Computed values

When F on O's site in monoclinic ZrO2 in P21/c (on the 4e site with 3 Zr + 1 O neighbours at a mean 2.21 Å) is calculated with DD-RSH-CAM (remark: this method missed its lab check on levels), the no-phonon line energy for hole trapping by the defect in charge state 0 is 5.84 eV, the relaxation energy for hole capture in charge state 0 is 0.94 eV, the mean phonon energy ħω for hole capture at q = 0 is 71 meV, the lower bound on the Huang–Rhys factor S for hole capture in charge state 0 is 13.3, the crossing-point barrier for nonradiative multiphonon hole capture by the center in charge state 0 is 6.41 eV and the emission peak energy for radiative hole capture in charge state 0 is 4.90 eV. We ran r²SCAN+rVV10 on tetrakis(dimethylamido)hafnium adsorbed on a full inhibitor layer of diethyl sulfide (bound by Et2S → C2H5S* + C2H5*; 2.7 per nm²), less one molecule per cell, on bare W(110) (1.48 nm² cell) and found that its d_min(H_molecule–W_surface) is 2.70 angstrom, its h(Hf) of the precursor above the uppermost heavy atom of the unperturbed layer is 1.8 angstrom and its total Bader charge of the adsorbed molecule is -0.04 e. We ran r²SCAN+rVV10 on wurtzite GaN alloyed with Sc at 25% of the cation sites ((0001) thin film under -2% biaxial strain, one quasirandom Ga36Sc12N48 supercell) and found that its mean Born effective charge of gallium at right angles to the c axis is 2.66 e, its mean BEC of Ga along c is 2.78 e, its mean Born effective charge of scandium at right angles to the c axis is 3.05 e, its mean BEC of Sc along c is 3.22 e, its mean Born effective charge of nitrogen at right angles to the c axis is -2.76 e and its mean BEC of N along c is -2.89 e. When the H(i) defect in α-Al2O3 in R-3c, No. 167 (spin-polarized, total moment 0 μB at charge state +1 and 1 μB at charge state 0) is calculated with HSE (remark: one charge is never the lowest (negative U); such values missed their lab check), the reorganisation energy λ for q = +1, starting at the q = 0 equilibrium geometry is 4.21 eV. We ran r²SCAN ΔSCF on r²SCAN+rVV10 geometries on a C atom (bonded to 2 H, C and Ga, and to Hf of the surface) of intact adsorbed GaEt3 on HfO2(-111) (monoclinic, clean surface) (at a coverage of 0.76/nm²) (remark: not checked against measurements) and found that its core-level C 1s binding-energy shift (relative to C bonded to 2 H, C and Ga in gaseous GaEt3) is -0.75 eV, its initial-state part of the C 1s shift (relative to C bonded to 2 H, C and Ga in gaseous GaEt3) is 0.53 eV and its final-state (screening) part of the C 1s shift (relative to C bonded to 2 H, C and Ga in gaseous GaEt3) is -1.28 eV. When the aqueous half-reaction [Ni(OH)(H2O)5]²⁺ + e⁻ ⇌ [Ni(OH)(H2O)5]⁺ is calculated with ωB97M-V/SMD//B3LYP-D4 with 12 explicit outer waters (remark: the method's mean absolute error on like measurements is 0.19 V; a ligand is largely a radical, so the oxidation state is only formal), the standard electrode potential relative to the standard hydrogen electrode (SHE) is 2.23 V. When TaNF2(ads) → TaNF(ads) + F(ads) on ε-TaN(10-11) (N termination) is calculated with RPBE//rev-vdW-DF2 (remark: this method puts whole depositions too far uphill), the reaction energy E_rxn, non-interacting separate adsorbates is -0.29 eV. We ran HSE06 on r²SCAN+rVV10 geometries on the PtSe2/Ga2S3 heterobilayer with polar α-In2Se3-type Ga2S3 (1×1-on-1×1 interface, polar layer strained to the common lattice, its dipole toward PtSe2 relative to its dipole pointing away) (remark: not checked against measurements) and found that its change in valence band offset (PtSe2 VBM minus polar-layer VBM) is -1.516 eV, its variation of the conduction band offset (CBO), taken as PtSe2 minus the polar layer is -1.588 eV and its change in the average electrostatic potential at the PtSe2 atoms relative to that at the polar-layer atoms is 1.494 V. When a Ga atom (bonded to 5 O; 3.88 Å from the defect) at an O vacancy (charge 0; the missing O was bonded to 3 In and 1 Zn; nearest metals In at 1.3 Å, In at 2.1 Å, Zn at 2.2 Å, In at 2.9 Å and Ga at 3.0 Å) in InGaZnO4 in the amorphous phase is calculated with r²SCAN (remark: not checked against measurements; a learned potential made the glass; with the core hole its sign may differ), the initial-state gallium 1s core-electron binding energy minus its mean value in the film without defects is 0.16 eV and the initial-state contribution to the Ga 1s binding energy shift, referenced to the same atom with no defect present is 0.04 eV. When Si-substituted GaAs (F-43m, 1.56% Si occupancy on the Ga site, 3.4×10²⁰ cm⁻³) (non-SOC calculation, ordered array of neutral impurities, host at its undoped r2SCAN lattice constants) is calculated with TASK on r²SCAN geometries (remark: not checked against measurements), the E_F relative to the CB edge (undoped host, rigid bands, equal number of added electrons) is 0.539 eV and the density of states at the Fermi energy for a rigid-band model of the pristine host with equal electron density is 2.5e+21 per eV per cm³. When an O atom (bonded to 3 In; 3.47 Å from the defect) at an O vacancy holding one H (charge +1; as H on metal; the missing O was bonded to 2 In and 1 Ga; nearest metals In at 1.8 Å, In at 2.0 Å, Ga at 2.8 Å, In at 3.6 Å and Ga at 3.7 Å) in amorphous In-Ga mixed oxide with a molar In-to-Ga ratio of 1:1 is calculated with HSE06 on r²SCAN geometries (remark: such values missed their lab check; a learned potential made the glass; includes a lasting rearrangement of the glass), the ¹⁷O quadrupolar coupling constant C_Q is 5.67 MHz. We ran rev-vdW-DF2 on Ti(cyclo[CCHCHCHCH])Cp adsorbed on N/Ti-terminated TiN(100) (remark: this method missed its lab check) and found that its ΔE_f (vs. Ti(s), CH4(g), H2(g)) is 9.74 eV. When the formation of SiF2(OH)2 and SiF(OH)3 from HF and Si(OH)3(OSiF2(OH)) in an aqueous medium (in pure water, 1 M undissociated molecules, continuum solvation only) is calculated with ωB97M-V/SMD//B3LYP-D4 (remark: checked against only a few measurements; the continuum hydrates HF too weakly), the free energy of reaction ΔG_r (T = 25 °C) is -36.7 kJ/mol and the reaction energy (electronic, no ZPE or thermal corrections) is -22.7 kJ/mol. We ran HSE06-D3(BJ)//r²SCAN+rVV10 on the reaction Cu* + 2 Cl* + 2 N2H4(g) → Cu vacancy + CuCl2(N2H4)2(g) at a top Cu atom (originally bonded to 4 Cl) on CuCl2(001) facet (lateral cell area of 1.67 nm²) (remark: not checked against measurements; a lower magnetic state may exist; its electronic state is in doubt) and found that its energy change of the overall reaction per etched atom is 1.14 eV. We ran GGA-PBEsol on charge-compensated Sr-doped tetragonal ZrO2 (P42/nmc) with Sr on 6.25% of cation sites and vacancies on 3.12% of O sites (epitaxially strained to the (001) plane of the polar phase at -2% biaxial strain, in its own lowest-energy orientation, single Zr30Sr2O62 SQS) (remark: not checked against measurements) and found that its pseudocubic short-axis length is 4.955 angstrom, its middle pseudocubic lattice parameter is 5.153 angstrom and its longest pseudocubic lattice constant is 5.173 angstrom. When the gas-phase abstraction Ir(acac)(CO)2 + OH → Ir(CH3C(O)CHC(CH2)O)(CO)2 + H2O (acac: acetylacetonate) is calculated with PW6B95-D3(BJ)//ωB97X-D3(BJ) (remark: the same calculation in ωB97M-V missed its lab check on activation energies), the activation enthalpy ΔH‡ at 298 K for the doublet pathway from isolated reactants is -10.0 kJ/mol. When polar orthorhombic (Pca21) Hf0.5Zr0.5O2 with Sc on 6.25% of the cation sites and Ta on 6.25% of the cation sites (stress-free, one quasi-random Hf14Zr14Sc2Ta2O64 cell, single domain, axis 1 the long one and 3 along the polarization as counted from fluorite) is calculated with HSE (remark: not checked against measurements), the piezoelectric stress constant e33 is -1.36 C m⁻², the piezoelectric stress constant e31 is -2.14 C m⁻², the piezoelectric stress constant e32 is -1.60 C m⁻², the piezoelectric stress constant e15 is -0.36 C m⁻² and the piezoelectric stress constant e24 is 0.58 C m⁻². When MoO2Cl2(a) → MoO2Cl(a) + Cl(a) on the Mo(111) facet is calculated with rev-vdW-DF2 (remark: this method missed its lab check; the barrier may be too low, as DFT didn't follow the whole path; it probably has a faster way to split), the activation barrier relative to the adsorbed reactant is 0.10 eV and the transition-state energy referenced to the vapor-phase reactant is -6.07 eV. When CH2C(CH2)CH2O(a) → CH2C(CH2)CHO(a) + H(a) on the Ru(0001) facet is calculated with optB88-vdW//rev-vdW-DF2 (remark: not checked against measurements), the reaction energy E_rxn, non-interacting separate adsorbates is -0.42 eV. We ran GGA-PBEsol on a single Ag adatom on Ag(111) under 3% biaxial compressive strain (remark: not checked against measurements) and found that its lowest hopping diffusion barrier is 0.048 eV. When charge-compensated La-doped tetragonal ZrO2 (P42/nmc) with La on 12.5% of cation sites and vacancies on 3.12% of O sites (epitaxially strained to the (001) plane of the polar phase at +2% biaxial strain, in its own lowest-energy orientation, single Zr28La4O62 SQS) is calculated with r²SCAN (remark: not checked against measurements; the tetragonal cell is distorted, and is tetragonal only on average), the pseudocubic short-axis length is 5.120 angstrom, the middle pseudocubic lattice parameter is 5.253 angstrom and the longest pseudocubic lattice constant is 5.401 angstrom. We ran rev-vdW-DF2 on an adlayer of NH3 on Co/Si-terminated CoSi(100) (1.17 nm² cell) and found that its φ (coverage 0.9 nm⁻²) is 4.02 eV, its adsorbate Bader charge, averaged over the adlayer, at 0.9 adsorbates/nm² is 0.13 e, its φ (coverage 3.4 nm⁻²) is 2.52 eV, its adsorbate Bader charge, averaged over the adlayer, at 3.4 adsorbates/nm² is 0.07 e, its φ (coverage 5.1 nm⁻²) is 2.23 eV and its adsorbate Bader charge, averaged over the adlayer, at 5.1 adsorbates/nm² is 0.02 e. We ran RPBE on Ru at the Rh(111)/β-Si3N4(0001) coincidence interface (interfacial solute density of one atom per 1.56 nm², 25:3 surface cells in coincidence at 30°, Si3N4 side strained by 2% and 2%) (remark: the same calculation in r2SCAN missed its lab check; an idealized interface, with no sites tried inside the Si3N4) and found that its Rice-Wang change in work of separation per solute atom, solute on the Rh fracture surface (negative if embrittling) is -0.08 eV. We ran DD-PBE0 on HSE06 geometries on a nearest-neighbor V(N)–P(Si) pair in beta-Si3N4 (charge +1, spin 1/2, on the N site with 3 Si at a mean 1.74 Å, about C1 symmetry, nucleus: P with 3 N at 1.68 Å, part of the defect and with the most spin) (remark: this charge is never the stable one; the isotropic part lacks core polarization) and found that its isotropic ³¹P hyperfine coupling constant is 1674 MHz and its axial hyperfine parameter b of phosphorus-31 (with A∥ = a + 2b) is 113 MHz. When a C atom (bonded to 4 Si at 1.83 to 2.10 Å; 1.3 Å from the defect's centre; 0.7 Å into the 4H-SiC from the interface) at an O vacancy (charge 0; 0.6 Å into the amorphous SiO2 from the interface) in a stack of SiO2 on 4H-SiC(11-20) is calculated with PBEsol ΔSCF on HSE06 geometries (remark: atoms' shifts narrowly missed their lab check; one small model of the interface), the C 1s binding energy shift with respect to the average in the interior of defect-free 4H-SiC is 0.04 eV, the initial-state part of ΔE_B(C 1s) w.r.t. the mean E_B of interior sites in 4H-SiC with the defect absent is 0.03 eV and the final-state contribution to the C 1s core-level shift relative to the mean line inside defect-free 4H-SiC is 0.01 eV. When Sb on Mg's site in MgO in Fm-3m (charge +3) is calculated with GGA-PBEsol, the radial distance R of the 6 nearest O atoms from Sb is 2.00 angstrom and the Sb–O stretching force constant for the 6 nearest O neighbors is 11.1 eV/Å². When the aqueous reaction H8F2O5Si5 (SMILES F[Si]1(F)O[SiH2]O[SiH2]O[SiH2]O[SiH2]O1) + H2O → SiF2(OH)(OSiH2OSiH2OSiH2OSiH2OH) (undissociated molecules at 1 mol/L in pure water, no explicit solvent) is calculated with ωB97M-V/C-PCM//B3LYP-D4 (remark: checked against only a few measurements), the free energy of reaction ΔG_r (T = 25 °C) is 23.0 kJ/mol. We ran DD-PBE0 on amorphous indium gallium zinc oxide (In:Ga:Zn = 3:1:2 in atomic ratio) with interstitial oxygen (average over sites) (remark: a learned potential made the glass; not checked against measurements, and a related check on crystals missed) and found that its (2-/0) defect level below the bottom of the conduction band is 1.05 eV and its (2-/0) defect level above the top of the valence band is 1.93 eV. We ran rev-vdW-DF2 on SiCH3 adsorbed on Al-terminated θ-CuAl2(001) (remark: this method missed its lab check) and found that its E_f [CH4(g)/SiH4(g)/H2(g) reference] is -0.09 eV. When cleavage of fluorine from surface-bound SiHF3, with SiHF2 and F both staying adsorbed, on TaSi2(10-12) terminated by silicon is calculated with harmonic transition-state theory on RPBE//rev-vdW-DF2 (remark: a lower path, on which other bonds change too, may exist), the log10 of the forward rate constant in s⁻¹ at 200 °C is 0.5, the log10 of the forward rate constant in s⁻¹ at 300 °C is 2.4, the log10 of the forward rate constant in s⁻¹ at 400 °C is 3.7, the 300 °C reverse rate constant per site at unit coverages, log10(k/s⁻¹) is 4.6 and the log10 of the reactive sticking coefficient at 300 °C is -13.6. When the gas-phase dissociative ionization e⁻ + Mo(allyl)(CO)2 → Mo(CO)2⁺ + allyl + 2 e⁻ is calculated with r²SCAN-D4//ωB97X-D3(BJ) (remark: not checked against measurements; a ground state's spin is unsure), the thermodynamic threshold (T = 0 K) is 10.13 eV. We ran r²SCAN on Mn-doped orthorhombic Pbcn HfO2 with 3.12% of cation sites doped and charge-compensating O vacancies on 1.56% of O sites (fully relaxed Hf31MnO63 supercell, one special quasi-random structure) (remark: not checked against measurements) and found that its computed bandgap (counting any defect levels) is 1.8 eV.